Compound  Space group  System  Method  Remark  Result  experiment
CaPdAs  P-6m2  -  HSE06  doubtful: it includes the strain energy of another functional's geometry  E_f -1.1 eV per atom  -
CrNiAuPd  Pmmm  -  r2SCAN  -  V/N 14 Å³ per atom  -
Ca2PdZn2  Immm  -  PBEsol+SOC  -  electronic density of states near the Fermi level (within about 0.2 eV) 0.561 states/eV per atom  -
NaSc2BiO6  R3  -  optPBE-vdW  -  electron effective mass m* 0.71 m_e  -
CuLiSe  P6̄m2  -  vdW-DF  -  C11 97.06 GPa; C12 76.85 GPa; C13 4.15 GPa; C33 56.59 GPa; C44 -2.96 GPa  -
Pb₃HgS₂Te₂  Cm  -  PBEsol  -  avg. 1NN shell distance (Pb site) 2.845 Å  -
CuNiLaCa  Amm2  -3% uniaxial strain along [001]  r²SCAN+SOC  -  electronic density of states near the Fermi level (within about 0.2 eV) 0.716 states/eV per atom; Fermi-surface average of v_F 3.543 10⁵ m/s  -
TlMoOCl₄  C2  +1.5% biaxial strain in the (100) plane, other dimensions held  r²SCAN+rVV10  -  lowest optical-branch frequency at the BZ center (negative for an imaginary mode) 30.68 1/cm  -
ordered Ba₀.₅Ca₀.₅Se₃  Amm2  -  r²SCAN+rVV10  doubtful: the cell and its end members may not have kept one structure  mixing enthalpy with respect to Cmcm BaSe₃ and Cmcm CaSe₃ 28.67 meV/atom  -
AlCuNiHf  Imm2  -  r²SCAN+rVV10  -  electronic density of states near the Fermi level (within about 0.4 eV) 0.427 states/eV per atom  -
MnVNb₂  Fm3̄m  -  PBEsol  -  calculated bandgap energy 0.0 eV  -
In6As5N  P31m  -0.5% biaxial strain in the (10-10) plane  r2SCAN  -  V/N 26 Å³ per atom  -
PbTiCa₂O₆  Fm3̄m  -  HISS  -  calculated bandgap energy 4.5 eV  -
Li5Zn4  P-3m1  -  PBEsol  -  intrinsic resistivity at 300 K 11 μΩ-cm  -
ZnGeO₃  Amm2  +1.6% uniaxial strain along [010]  LDA  -  calculated smallest direct gap 1.399 eV  -
SnFeRuZr  F4̄3m  +2.4% uniaxial strain along [110]  HSE06  -  calculated bandgap energy 1.1 eV  -
zincblende GaSb  -  +1.6% biaxial strain in the (111) plane  r2SCAN  -  lowest optical-branch frequency at the BZ center (negative for an imaginary mode) 214.1 1/cm; orientation-averaged phonon thermal conductivity at room temperature 31.67 W/mK; 300 K lattice thermal conductivity (LTC) transverse to the c axis 30.70 W/mK; κ_ph ∥ c at room temperature 33.61 W/mK; isotopically pure lattice thermal conductivity κ_pure at room temperature, averaged over x, y and z 32.42 W/mK  unstrained GaSb (zincblende, F-43m): thermal conductivity 33 W/(m K) (298 K), thermal conductivity 0.35 W/(cm K), or 35 W/(m K) (300 K)
CrBaF₆  R3̄m  at 4 GPa  r2SCAN  -  spin polarization around the Fermi energy 100 %; largest on-site spin moment 1.772 Bohr magnetons  -
ordered Ta₀.₇₅Nb₀.₂₅W₀.₅Mo₀.₅  I4mm  -  PBEsol  -  E_f -0.1 eV per atom  -
AuAgC₂N₂S₂  Pmn2₁  -  HISS  doubtful: the cell and its end members may not have kept one structure  mixing enthalpy with respect to Pnnm AgCNS and Pnnm AuCNS 8.256 meV/atom  -
ordered Cs₀.₅Li₀.₅CuBr₂  I222  +0.5% uniaxial strain along [100]  PBEsol  -  strain energy per atom 0.033 meV/atom; tension-positive uniaxial stress 0.070 GPa  -
CuAgZr₄  I422  -  r2SCAN  -  V/N 20 Å³ per atom  -
InSb₂GaAlAs₅  Cm  -  r2SCAN  doubtful  average electronic part of the relative permittivity 17.84; mean long-wavelength refractive index 4.224  -
ordered LiGa₀.₅Al₀.₅Se₂  I4̄2m  -  MACE-MPA-0 (machine-learned potential)  -  lowest optical-branch frequency at the BZ center (negative for an imaginary mode) 74.94 1/cm  -
face-centered cubic Au  -  +3% uniaxial strain along [110], other dimensions held  WC  -  electronic density of states near the Fermi level (within about 0.2 eV) 0.282 states/eV per atom; Fermi-surface average of v_F 13.62 10⁵ m/s; direction-averaged ω_p 8.904 eV; orientationally averaged ρλ figure of merit 8.588 10⁻¹⁶ Ω m²; tension-positive uniaxial stress 6.759 GPa  unstrained Au (Fm-3m): plasma energy 9.06 eV (Drude fit to measured dielectric function)
TlPSSe₂  Immm  -  LDA  doubtful: it relaxed to a cell whose proportions differ from the given one's by over 8%  electron effective mass m* 0.52 m_e  -
GaNi₂La₂  Immm  -  r2SCAN  -  θ_D^el 221.8 K  -
PdCs₂H₄  P4₂/mnm  +3.6% uniaxial strain along [001]  r2SCAN  -  static dielectric constant κ 6  -
As2SSe2  R-3m  -1.5% biaxial strain in the (0001) plane  LDA  -  V/N 21 Å³ per atom  -
diamond cubic Pb  -  -  revTPSS  -  electronic density of states near the Fermi level (within about 0.4 eV) 0.293 states/eV per atom  -
Ti3Sn  Pm-3n  -  PBEsol+DMFT  -  largest local d moment surviving at long times in the paramagnet 0.339 Bohr magnetons; maximum short-time (τ = 0) d-shell moment 1.694 Bohr magnetons; mass enhancement factor 1.338  -
Ga₂Mn  P4/mmm  -  rSCAN  doubtful: it includes the strain energy of another functional's geometry  E_f -0.2 eV per atom  -